DFT results

crystal; space group; system; method; result
NiW2; I4/mcm; -; HSE06; "DOS near EF (about ±0.2 eV) 0.663 states/eV per atom; VRH shear modulus G 151.6 GPa; Hill Young's modulus EH 392.6 GPa; elastic stiffness constant C11 506.5 GPa; elastic stiffness constant C12 259.7 GPa; elastic stiffness constant C13 206.1 GPa"
InTiZr2; P4/mmm; -; TPSS; "DOS near EF (about ±0.2 eV) 0.964 states/eV per atom; mean carrier speed at the Fermi energy 2.848 10⁵ m/s"
Ni2PdTl; P4/mmm; -; AM05+SOC; "DOS near EF (about ±0.2 eV) 1.148 states/eV per atom; maximum site-projected spin moment 0.312 Bohr magnetons; maximum absolute local orbital moment 0.033 Bohr magnetons"
Ba2CuO3; Immm; +1.5% (001) biaxial strain, out-of-plane dimension fixed; PBEsol; "DOS near EF (about ±0.2 eV) 0.117 states/eV per atom; energy relative to the unstrained structure 4.530 meV per atom; average in-plane stress (tensile positive) 2.805 GPa"